{"formula": "NiThN2", "sg": "I4/mcm, no. 140", "case": "neutral nitrogen vacancy defect", "xc": "DFT-r2SCAN", "net moment change per monovacancy (ΔM_vac) [Bohr magnetons]": 0.00}
{"formula": "Ca3AsO", "sg": "Pm-3m, no. 221", "xc": "DFT-r2SCAN", "net spin moment [μB per atom]": 0.0}